Calculated properties

gaseous RhClBr, name: bromochlororhodium / ωB97X-D3(BJ) / Rh–Cl distance: 2.208 angstrom / Rh–Br distance: 2.337 angstrom / angle subtended at Rh by Br and Cl: 180 °
Al5W in P6322, No. 182, disorder due to antisite defects, long-range order parameter S = -0.01, with 1 fully ordered and 0 fully disordered, static lattice, directionally averaged / r2SCAN + Kubo-Greenwood on PBEsol geometries (remark: not checked against measurements; a cell changed shape, which a film might not allow) / residual (zero-temperature) resistivity: 112 μΩ-cm
wurtzite AlN with Sc on 4.17% of the cation sites, stress-free, one quasi-random Al46Sc2N48 cell / r²SCAN (remark: the same calculation in HSE06 missed its lab check) / theoretical bandgap energy (counting any defect levels): 4.85 eV
aqueous cleavage of the Si-O bond of Si(OH)-O at a bridgehead of the cage Si(OSiH2O)3SiH (a cluster model of SiO2) by acid hydrolysis with H3O⁺, explicit solvation by 3 further H2O, 1 mol dm⁻³ etchant, by an associative mechanism / ωB97M-V/SMD//B3LYP-D4 (remark: this method missed its lab check; probably too high, as the hydronium must stay beside the bond) / relative electronic energy of the pre-reactive complex (separated reactants set to zero): -34.8 kJ mol⁻¹ / electronic energy ΔE of transition state 1 (hydrogen transfer and Si–O bond formation) referenced to the free reactants: 11.6 kJ mol⁻¹ / electronic energy of formation of the first intermediate (adduct) from the isolated reactants: 1.9 kJ mol⁻¹ / electronic energy of TS2 (H transfer) relative to the separated reactants: 17.2 kJ mol⁻¹ / relative electronic energy of the second intermediate (adduct, separated reactants set to zero): 13.6 kJ mol⁻¹ / ΔE‡_elec (separated reactants → TS3, Si–O bond rupture with H transfer): 22.2 kJ mol⁻¹
an antiparallel bilayer of ZrSe2 in AbC AcB stacking, sites lettered from the bottom, anions in capitals, in an applied vertical field D/ε0, positive upward, atoms held fixed / HSE06 on r2SCAN+rVV10 geometries (remark: not checked against measurements) / theoretical energy gap in an applied field of -2 V/nm: 0.908 eV / theoretical energy gap in an applied field of 0 V/nm: 1.126 eV / theoretical energy gap in an applied field of 2 V/nm: 1.003 eV
dimerized Si(100) (2×1) fully covered by OH/H pairs, one per dimer, with the OH groups in line along one side of the row, N atom (bonded to 2 C and Ta; N-C 1.45 Å, N-Ta 2.06 Å; one of 4 alike) of intact adsorbed Ta(NMe2)5, 0.85 nm⁻² coverage / HSE06 ΔSCF on r2SCAN+rVV10 geometries (remark: not checked against measurements) / core-level N 1s binding-energy shift (relative to N bonded to 2 C and Ta in gaseous Ta(NMe2)5, 1.44, 1.45 and 2.03 Å from its heavy neighbours): -0.80 eV
bare W(110) surface, reaction SiH(NMe2)3 → Si(NMe2)3* + H* (SiH(NMe2)3 = tris(dimethylamino)silane) at a full inhibitor layer of butanethiol (bound by BuSH → C4H9* + S* + ½ H2; 2.7 per nm²), 1.48 nm² periodic slab, gas held at 10 Pa / transition-state theory on r2SCAN+rVV10 (remark: not checked against measurements; with estimated vibrations) / Arrhenius activation energy of the reaction from the adsorbed state at 250 °C: 1.72 eV / log10 of the prefactor of the reaction from the adsorbed state in s⁻¹ at 250 °C: 10.3 / log10(k/s⁻¹) from the adsorbed state at 250 °C: -6.2 / log10 kr (reverse reaction, kr in s⁻¹) at 250 °C: -2.4 / log10 of the reaction probability per surface collision at 250 °C: -17.3
amorphous In-Ga-O with In:Ga = 1:1, O atom (bonded to 3 In; to 3 In and 1 Ga without the defect; 1.62 Å from the defect) at interstitial H (charge -1; as a hydroxyl; nearest metals Ga at 2.5 Å, In at 2.6 Å, In at 2.8 Å, In at 2.9 Å and In at 3.0 Å) / LAK on r2SCAN geometries (remark: such values missed their lab check; a learned potential made the glass; metals trap two of the electrons, and in HSE06 such forms are almost never as stable as charge +1; includes a lasting rearrangement of the glass) / ¹⁷O quadrupolar coupling constant C_Q: 3.22 MHz